formula  space group  case  functional  remark  result
cubic perovskite strontium titanium oxide  -  ion: H, by: interstitial, directions: 3  r2SCAN (on a learned potential's structures, which DFT didn't relax again where its forces were small, with any size correction from that potential's own relaxations)  -  E<sub>m</sub> (H_i, 3D) 0.32 eV
monoclinic CsCuSiS<sub>3</sub>  C2/m  -  PBEsol  -  theoretical density 3.25 g cm⁻³; decomposition energy ΔE<sub>d</sub> (compound minus competing phases) 47 meV per atom
(100)-oriented cubic Pr<sub>3</sub>Os<sub>4</sub>Ge<sub>13</sub> surface  Pm-3n  -  r2SCAN  -  surface energy σ 1.17 J/m^2
BaUO4  Pbcm  (010) surface  r2SCAN  -  surface energy σ 0.87 J/m^2
monoclinic Nb<sub>10</sub>O<sub>23</sub>  C2/m  -  r2SCAN  -  theoretical density 4.73 g cm⁻³; decomposition energy ΔE<sub>d</sub> (compound minus competing phases) 23 meV per atom; E<sub>coh</sub> per atom 6.76 eV/atom
cubic RuSeS  P2<sub>1</sub>3  -  HSE06  -  computed minimum direct energy gap 1.71 eV; computed band gap with SOC 1.39 eV
(122)-oriented triclinic Y<sub>11</sub>AgNb<sub>3</sub>ReO<sub>28</sub> surface  P1  -  r2SCAN  -  surface energy σ 0.85 J/m^2
triclinic Ba<sub>8</sub>Sr<sub>8</sub>Ca<sub>7</sub>GdTaMo<sub>7</sub>O<sub>48</sub>  P1  -  r2SCAN  the magnetic order is undecided  largest atomic magnetic moment 6.82 μB; J<sub>s</sub> 0.07 T; energy of the lowest non-ferromagnetic order relative to the ferromagnetic state 0.0 meV per magnetic atom
trigonal PbScHf<sub>3</sub>Ta<sub>2</sub>Sb<sub>3</sub>S<sub>18</sub>  P321  -  r2SCAN  -  incompressibility 28 GPa
monoclinic MoO<sub>3</sub> (molybdic oxide)  Cc  -  G0W0 from r2SCAN (with r2SCAN's spin-orbit coupling added)  -  computed min. direct gap (G0W0, incl. SOC) 4.35 eV; lowest direct bandgap relative to the fundamental bandgap (one-shot GW with spin-orbit interaction) 0.13 eV
(010)-oriented monoclinic Al<sub>2</sub>W<sub>3</sub>N<sub>6</sub> surface  Cm  -  r2SCAN  -  surface energy σ 2.46 J/m^2
(0001)-oriented rhombohedral KLaTe<sub>2</sub> surface  R-3m  -  r2SCAN+rVV10  -  surface energy σ 0.46 J/m^2
monoclinic CsTb<sub>5</sub>S<sub>8</sub>  C2/m  -  r2SCAN+rVV10  -  incompressibility 44 GPa
KSc15B24  P-62m  -  r2SCAN+rVV10  -  volume per atom 13.7 Å3/atom
monoclinic Mg<sub>3</sub>Mn(BF<sub>4</sub>)<sub>8</sub>  P2/m  -  r2SCAN+rVV10  -  volume per atom 12.2 Å3/atom
rankinite (tricalcium disilicate)  -  -  r2SCAN  -  incompressibility 93 GPa
Hf4TlGaPbN2  Pmn21  compare: mixture  LDA against the same mixture relaxed again  -  LDA energy relative to the mixture of competing phases 75 meV per atom
hexagonal Ir<sub>2</sub>SnSb<sub>2</sub>  P6<sub>3</sub>/mmc  -  r2SCAN  -  volume per atom 21.0 Å3/atom
Sc5Rh2  C2/c  (100) surface  r2SCAN  -  surface energy σ 1.41 J/m^2
Mg3Al2Ge3As8  I-43m  -  PBEsol  -  incompressibility 56 GPa
tetragonal Sc<sub>4</sub>Ti<sub>15</sub>WN<sub>20</sub>  P4/m  -  r2SCAN  -  incompressibility 281 GPa
Hf2NbMo2C4H  C2/m  (010) surface  PBEsol  -  surface energy σ 1.69 J/m^2
hexagonal LaZr<sub>35</sub>  P6/mmm  -  r2SCAN  -  theoretical density 6.55 g cm⁻³; decomposition energy ΔE<sub>d</sub> (compound minus competing phases) 32 meV per atom; E<sub>coh</sub> per atom 5.61 eV/atom; DOS at the Fermi level 0.85 per eV per atom
cubic Ti<sub>2</sub>NiCu<sub>3</sub>Al<sub>2</sub>  Pn-3m  -  r2SCAN  -  formation energy -0.42 eV/atom